DFT results

Compound	Theory	Remark	Result
Mn diffusion along the Σ19 (331)[1-10] symmetric tilt grain boundary in fcc Cu	r2SCAN	this method missed its lab check	energy of the substitutional Mn above the most stable state of Mn there 0.00 eV; energy of the pair of substitutional Mn and a vacancy on Cu sites above the most stable state of Mn there 0.40 eV; energy of the Mn interstitial or interstitialcy above the most stable state of Mn there 0.71 eV
Mn diffusion along the Σ7 (21-30)[0001] symmetric tilt grain boundary in hcp Ru	r2SCAN	this method missed its lab check	energy of the substitutional Mn above the most stable state of Mn there 0.00 eV; energy of the pair of substitutional Mn and a vacancy on Ru sites above the most stable state of Mn there 1.30 eV; energy of the Mn interstitial or interstitialcy above the most stable state of Mn there 1.36 eV